DFT results

Calculations on NbRh$_3$(100) (Pm-3m)/PdS$_2$(001) (Pbca) with r2SCAN+rVV10 (remark: this method failed a lab check: work of separation) yield a W$_{sep}$ of 2.45 J/m².

Calculations on the Al$_{0.6875}$Ga$_{0.3125}$As$_{0.5625}$Sb$_{0.4375}$/Al$_{0.375}$In$_{0.625}$As heterojunction, coherently strained to (001)-oriented InP with HSE06 + spin-orbit coupling yield a conduction band step from Al0.6875Ga0.3125As0.5625Sb0.4375 to Al0.375In0.625As of -0.626 eV, a valence band step from Al0.375In0.625As to Al0.6875Ga0.3125As0.5625Sb0.4375 of 0.249 eV, a calculated band gap E$_g$ of Al$_{0.6875}$Ga$_{0.3125}$As$_{0.5625}$Sb$_{0.4375}$ of 1.526 eV and a calculated band gap E$_g$ of Al0.375In0.625As of 1.149 eV.

Calculations on V$_3$Ge on AlGaAs$_2$(001) with r²SCAN yield a specific interfacial energy of 0.63 J/m².

With r2SCAN+rVV10, we obtain for I-4 Zr3Te(110) on P63/mmc BaAgP(11-20) (remark: this method failed a lab check: work of separation) a W$_{sep}$ of 2.32 J/m².

Calculations on In0.5Ga0.5As0.25P0.75/Ge on GaAs(110) with HSE06 + spin-orbit coupling yield a valence band step from Ge to In$_{0.5}$Ga$_{0.5}$As$_{0.25}$P$_{0.75}$ of -0.801 eV, a calculated band gap E$_g$ of In$_{0.5}$Ga$_{0.5}$As$_{0.25}$P$_{0.75}$ of 1.648 eV and a calculated band gap E$_g$ of Ge of 0.711 eV.

With r2SCAN+rVV10, we obtain for Sr$_4$P$_2$O(001) (I4/mmm)/Si(100) (Fd-3m) a W$_{sep}$ of 1.42 J/m², a minimum interfacial distance of 2.28 Å and an interface dipole potential of -1.74 eV.

With r2SCAN+rVV10, we obtain for BaZrN$_2$(001) (P4/nmm)/BaTiO$_3$(11-20) (R3m) a W$_{sep}$ of 0.56 J/m², a minimum interfacial distance of 2.70 Å and an interface dipole potential of -1.38 eV.

Calculations on monolayer WSi$_2$N$_4$ stacked on monolayer PtS$_2$ with r2SCAN+rVV10 with HSE06 band edges yield a conduction band step from PtS$_2$ to WSi$_2$N$_4$ of 1.306 eV.